DFT results

PBEsol+SOC run on MAX-phase Ti2GaN (remark: doubtful: it includes the strain energy of another functional's geometry) finished: formation energy = -1.3 eV/atom